| Crystal | Functional | Remark | Electron barrier [eV] | Hole barrier [eV] |
|---|---|---|---|---|
| Si (110) contacted by LaZn (110) | r2SCAN+rVV10 with HSE06 band edges | this method failed a lab check: a barrier's change between two metals on one substrate | 0.44 | 0.67 |
| rhombohedral Ga2O3 (01-12) contacted by ZrRu (100) | r2SCAN+rVV10 with HSE06 band edges | this method failed a lab check: a barrier's change between two metals on one substrate | 0.76 | 3.88 |
| TiAl in contact with ZnSe (001) | r2SCAN with HSE06 band edges | this method failed a lab check: a barrier's change between two contacts on one III–V crystal; this method failed a lab check: a barrier's change between two nitrides or other such compounds on Si or Ge | 1.09 | 1.20 |
| a-Al2Ti2O7–single-layer WS2 interface | r2SCAN with hybrid band edges | a learned potential made the glass; this method failed its lab check | 0.71 | 2.771 |